Computed values

| crystal | space group | method | result |
|---|---|---|---|
| vanadium tetrachloride (VCl4) | P-1 | r²SCAN+U+rVV10 | Bader volume averaged over V sites 9.7 Å³; Bader volume averaged over Cl sites 32.5 Å³ |
| C32H16CuF12N8Sb2 | P-1 | r²SCAN+rVV10 | Bader volume averaged over Cu sites 10.0 Å³; Bader volume averaged over Sb sites 8.2 Å³; Bader volume averaged over C sites 9.6 Å³; Bader volume averaged over N sites 15.0 Å³; Bader volume averaged over H sites 6.2 Å³; Bader volume averaged over F sites 16.9 Å³ |
| Ag4Pd | C2/m | DFT (r2SCAN) | Bader volume averaged over Pd sites 17.5 Å³; Bader volume averaged over Ag sites 16.7 Å³ |
| V2InCs3Cl9 | C2/m | r²SCAN+U+rVV10 | Bader volume averaged over Cs sites 37.0 Å³; Bader volume averaged over In sites 24.8 Å³; Bader volume averaged over V sites 10.5 Å³; Bader volume averaged over Cl sites 29.9 Å³ |
| RbFr2SiF7 | Cmmm | DFT (r2SCAN) | Bader volume averaged over Fr sites 37.4 Å³; Bader volume averaged over Rb sites 27.1 Å³; Bader volume averaged over Si sites 2.3 Å³; Bader volume averaged over F sites 15.2 Å³ |
| PtSe2F | P-1 | r²SCAN+rVV10 | Bader volume averaged over Pt sites 18.8 Å³; Bader volume averaged over Se sites 21.5 Å³; Bader volume averaged over F sites 14.2 Å³ |
| La2Pd3AlSi4 | P-4m2 | DFT (r2SCAN) | Bader volume averaged over La sites 20.9 Å³; Bader volume averaged over Pd sites 20.6 Å³; Bader volume averaged over Al sites 8.8 Å³; Bader volume averaged over Si sites 18.1 Å³ |
| AgTiSc | P4/nmm | DFT (r2SCAN) | Bader volume averaged over Sc sites 12.7 Å³; Bader volume averaged over Ti sites 21.2 Å³; Bader volume averaged over Ag sites 24.2 Å³ |
| C14H14CdN4S2 | P21/c | r²SCAN+rVV10 | Bader volume averaged over Cd sites 15.3 Å³; Bader volume averaged over C sites 11.4 Å³; Bader volume averaged over N sites 16.7 Å³; Bader volume averaged over H sites 6.2 Å³; Bader volume averaged over S sites 29.9 Å³ |
| IrMgAc2O6 | P2_1/c | DFT (r2SCAN) | Bader volume averaged over Mg sites 4.3 Å³; Bader volume averaged over Ac sites 20.1 Å³; Bader volume averaged over Ir sites 11.6 Å³; Bader volume averaged over O sites 12.1 Å³ |
| Rh5Ti2P | Pbam | DFT (r2SCAN) | Bader volume averaged over Ti sites 8.8 Å³; Bader volume averaged over Rh sites 15.7 Å³; Bader volume averaged over P sites 12.9 Å³ |
| InAg2SiTe4 | Fmm2 | r²SCAN+rVV10 | Bader volume averaged over Ag sites 25.0 Å³; Bader volume averaged over In sites 28.1 Å³; Bader volume averaged over Si sites 17.5 Å³; Bader volume averaged over Te sites 39.1 Å³ |